Calculated properties

Crystal; System; Theory; Remark; Result
W(C2H5)Cl4 + H → WCl4 + C2H6 reaction with all species adsorbed on W(110); -; optB88-vdW//rev-vdW-DF2; "the same calculation in rev-vdW-DF2 missed its lab check; only an estimate, as no saddle converged"; activation barrier with respect to the separately adsorbed reactants 1.42 eV
RuHF4 + H → RuF4 + H2 reaction with all species adsorbed on Ru(0001); -; r²SCAN+rVV10//rev-vdW-DF2; "the same calculation in rev-vdW-DF2 missed its lab check; the saddle has no imaginary mode on a rigid slab"; activation barrier with respect to the separately adsorbed reactants 1.04 eV
the reaction NH3* + O* → NH2* + OH* on Rh(111) precovered with 9.9 O per nm²; 1.01 nm² cell; optB88-vdW//rev-vdW-DF2; "the same calculation in rev-vdW-DF2 missed its lab check on clean surfaces' barriers; the layer rearranges into a higher form than its reference, and a lower one may exist; the search may have missed a lower arrangement of the layer"; activation barrier with respect to the separately adsorbed reactants 1.50 eV
MoF6* + SiCl3* → MoF5* + SiCl3F* on Si-terminated h-MoSi2(10-11); -; r²SCAN+rVV10//rev-vdW-DF2; "the same calculation in rev-vdW-DF2 missed its lab check; the surface itself rearranges; only an estimate, as no saddle converged; further bonds break past the saddle"; activation barrier with respect to the separately adsorbed reactants 1.13 eV
the reaction IrCl3* + B* → IrCl2* + BCl* on Ir(111) precovered with 21.3 B per nm²; 1.03 nm² cell; RPBE//rev-vdW-DF2; "the surface itself rearranges; it may split as it lands; the saddle has no imaginary mode on a rigid slab; the layer rearranges into a higher form than its reference, and a lower one may exist; the search may have missed a lower arrangement of the layer; the barrier may be too low, as DFT didn't follow the whole path; the top lies below the separated reactants or products"; activation barrier with respect to the separately adsorbed reactants -0.11 eV
reaction MoH2(EtCp)2* + H* → MoH(EtCp)2* + H2* on Mo(110) precovered with 9.1 H per nm²; 1.75 nm² cell; RPBE//rev-vdW-DF2; "an adsorbate's ring lies on the surface, and has nearly left its metal; the barrier may be too high, as the path starts above the reactants' lowest state"; activation barrier with respect to the separately adsorbed reactants 2.37 eV
the reaction Si3H8* + I* → SiH3SiH2SiH2* + HI* on Si-terminated TaSi2(10-12) precovered with 6.5 I per nm²; 1.53 nm² cell; r²SCAN+rVV10//rev-vdW-DF2; "the same calculation in rev-vdW-DF2 missed its lab check on clean surfaces' barriers; the surface itself rearranges; an adsorbed state may be short-lived; it may split as it lands; the barrier may be too high, as the path starts above the reactants' lowest state; the layer rearranges into a higher form than its reference, and a lower one may exist; the search may have missed a lower arrangement of the layer; a lower path, on which other bonds change too, may exist"; activation barrier with respect to the separately adsorbed reactants 2.35 eV
Me-amd* + H2O* → HMe-amd* + OH* on the Co(0001) surface; HMe-amd: N,N'-dimethylacetamidine, Me-amd: N,N'-dimethylacetamidinate; r²SCAN+rVV10//rev-vdW-DF2; the same calculation in rev-vdW-DF2 missed its lab check; activation barrier with respect to the separately adsorbed reactants 0.36 eV
reaction NbCl5* + H* -> NbCl4* + HCl* on silicon-terminated NbSi2(10-12) precovered with 9.8 H/nm²; 1.53 nm² cell; r²SCAN+rVV10//rev-vdW-DF2; "the same calculation in rev-vdW-DF2 missed its lab check on clean surfaces' barriers; the surface itself rearranges; the layer rearranges into a higher form than its reference, and a lower one may exist"; "activation barrier with respect to the separately adsorbed reactants 1.78 eV; coverage-induced shift of the transition-state energy from its clean-surface value, both relative to the gas phase 1.00 eV"
Zr(CH3)Cl3_ads + H_ads → ZrCl3_ads + CH4_ads on the Al-terminated D023-ZrAl3(110) surface; -; RPBE//rev-vdW-DF2; -; activation barrier with respect to the separately adsorbed reactants 0.82 eV
reaction Ti(N(CH3)2)3(Cp)* + H* → Ti(N(CH3)2)3* + CpH* on Si-terminated C54-TiSi2(111) precovered with 13.2 H per nm²; 1.82 nm² cell; r²SCAN+rVV10//rev-vdW-DF2; "the same calculation in rev-vdW-DF2 missed its lab check on clean surfaces' barriers; the surface itself rearranges; the layer rearranges into a lower form than its reference; the layer has a lower arrangement that the search missed; the search may have missed a lower arrangement of the layer; may include a further rebuilding of the surface; the barrier may be too low, as DFT didn't follow the whole path; only an estimate, as no saddle converged"; activation barrier with respect to the separately adsorbed reactants 1.41 eV
the reaction Cu(acac)2* + H* → Cu(acac)* + Hacac* on Al/Cu-terminated θ-CuAl2(101); Hacac: acetylacetone (enol), acac: acetylacetonate; rev-vdW-DF2; "this method missed its lab check; the path may rise further; the barrier may be far too high, as the path may not begin at the reactant's lowest pose; only an estimate, as no saddle converged"; activation barrier with respect to the separately adsorbed reactants 1.34 eV